DFT results

tetragonal Sr$_{3}$AsClBr$_{2}$ (space group P4/mmm, tetragonal) was studied in MS-B86bl, where its electron effective mass equals 0.44 electron masses.

triclinic TlHHfF$_{6}$ (space group P1, triclinic) was studied in DFT (PBEsol) (remark: doubtful), where its electron effective mass equals 0.76 electron masses.

Within optB88-vdW, orthorhombic PdRb$_{2}$F$_{2}$I$_{2}$ (space group Pmm2, orthorhombic) is found to have an electron effective mass of 0.79 electron masses.

tetragonal AlScCu$_{2}$S$_{4}$ (space group I$\bar{4}$2m, tetragonal) was studied in hybrid DFT (HSE06), where its electron effective mass equals 1.13 electron masses.